amorphous indium gallium zinc oxide with an atomic ratio of In:Ga:Zn = 2:2:1, O atom (bonded to 2 In, 1 Ga and 1 Zn at 1.91 to 2.54 Å), melt-quench model no. 3, without defects; HSE06 on r2SCAN geometries (remark: such values missed their lab check; a learned potential made the glass); C_Q (e²qQ/h) of ¹⁷O: 3.96 MHz
Sb_3 on monolayer h-BN, lowest-energy structure found, unreacted with the surface; DFT-PBEsol (remark: the same calculation in r2SCAN+rVV10 missed its lab check); energy released per atom when isolated adatoms aggregate into the cluster (positive if exothermic): 2.04 eV; energy required to detach a single atom from the cluster onto the bare surface as an isolated adatom: 2.63 eV; mean adsorption energy per atom relative to free atoms (positive = exothermic): 2.09 eV